DFT results

Within r²SCAN+rVV10 with HSE06 band edges, a Cr_Zn center in orthorhombic strontium zinc phosphide (Sr2ZnP2) [Ibam] (remark: further charges may be stable) is found to have an emission width at 300 K (electron capture at charge +1) of 0.30 eV.
N on O's site in theta-Al2O3 [C2/m] was studied in PBE0, where its transition level above valence band (+3/+2) equals 0.79 eV, its transition level above valence band (+2/+1) equals 0.96 eV, its transition level above valence band (+1/0) equals 1.69 eV and its transition level above valence band (0/-1) equals 3.05 eV.
A Li_Sr center in orthorhombic barium strontium oxide (BaSr2O3) [Immm] was studied in r²SCAN with HSE06 band edges (remark: further charges may be stable), where its unpaired electrons (charge 0) equals 1 and its unpaired electrons (charge -1) equals 0.00.
Within HSE06 on a learned potential's paths, O diffusion via vacancies in ilmenite-type zinc metatitanate [R-3] (ion charge: -2, path: the easiest) is found to have a migration barrier of 0.74 eV.
Within r²SCAN, triclinic copper tungsten oxide (Cu2WO4) [P-1] is found to have a nearest neighbours (W–O) of 1.74 Å and a nearest neighbours (Cu–O) of 1.84 Å.
monoclinic Ag2HgGeTe3S(010) surface [Cm] (outermost layer Te, subsurface Ag, from the bulk band edges) was studied in r²SCAN+rVV10, where its ionization energy equals 5.45 eV.
The (101) surface of MnRhSi [Pnma] (ending in MnSi over Mn) was studied in r²SCAN, where its outer atoms move out from slab middle (Mn) equals -0.12 Å and its outer atoms move out from slab middle (Si) equals -0.01 Å.
A V_O center in triclinic C2H4CdN8O2 [P-1] (site multiplicity 2, Wyckoff letter i, coordinates 0.15, 0.42, 0.7) was studied in HSE, where its transition level above valence band (+2/0) equals 1.82 eV and its transition level below conduction band (+2/0) equals 3.03 eV.